Computed values

Formula; Case; Theory; Remark; Segregation energy from the same sort of site in bulk NiSi (negative if bound) (most stable site) [eV]
substitutional Al (Ni site) at the (011) twin boundary of NiSi in the MnP structure; 1.51 at/nm² of solute; r2SCAN; not checked against measurements; -0.68